{"formula": "SiO₂(101) (α-cristobalite, 4.9 F/nm²)", "case": "etch step (*O)3SiF + ClF3(g) → (*O)2SiF2 + *OClF2 (ClF3 breaking the Si-O back bond), 1.63 nm² cell", "xc": "r2SCAN+rVV10", "newly formed Si–F bond distance in the product state [Å]": 1.58, "newly formed O–Cl bond distance in the product state [Å]": 1.82}